Calculated properties

F on O's site in amorphous In-Ga-Zn oxide (In:Ga:Zn = 5:1:3) by HISS (remark: a learned potential made the glass; not checked against measurements; the sites that gave a value needn't be typical) => SD over sites of the energy of incorporation from ½F₂ into an existing oxygen vacancy (charge 0 before, +1 after, Fermi level at the conduction band edge) 0.52 eV, SD over sites of the energy of incorporation from ½F₂ into an existing oxygen vacancy (charge +2 before, +1 after, Fermi level at the conduction band edge) 0.33 eV
one Cl atom replacing one O atom in amorphous In-Ga-Zn oxide (In:Ga:Zn atomic ratio 3:2:1) by DFT (r2SCAN) (remark: a learned potential made the glass; not checked against measurements) => SD over sites of the energy of incorporation from ½Cl₂ into an existing oxygen vacancy (charge +2 before, +1 after, Fermi level at the conduction band edge) 0.55 eV
one Cl atom replacing one O atom in a-InGaZnO₄ by DD-PBE0 (remark: a learned potential made the glass; not checked against measurements) => SD over sites of the energy of incorporation from ½Cl₂ into an existing oxygen vacancy (charge 0 before, +1 after, Fermi level at the conduction band edge) 0.64 eV
F dopant at the O site of amorphous Ga-Zn-O with cation ratio Ga:Zn = 5:1 by DD-PBE0 (remark: a learned potential made the glass; not checked against measurements; the sites that gave a value needn't be typical) => SD over sites of the energy of incorporation from ½F₂ into an existing oxygen vacancy (charge 0 before, +1 after, Fermi level at the conduction band edge) 0.57 eV, SD over sites of the energy of incorporation from ½F₂ into an existing oxygen vacancy (charge +2 before, +1 after, Fermi level at the conduction band edge) 0.47 eV
one Cl atom replacing one O atom in amorphous In-Ga-Zn oxide (In:Ga:Zn atomic ratio 1:1:2) by DFT (r2SCAN) (remark: a learned potential made the glass; not checked against measurements; the sites that gave a value needn't be typical) => SD over sites of the energy of incorporation from ½Cl₂ into an existing oxygen vacancy (charge 0 before, +1 after, Fermi level at the conduction band edge) 0.30 eV